In experiments on CuGaSe2 (I-42d), the electron affinity is 4 eV. PBE gives the (110) surface of chalcopyrite CuGaSe2 (I-42d) (6.0 Å film) a conduction band minimum below the vacuum level of 4.55 eV.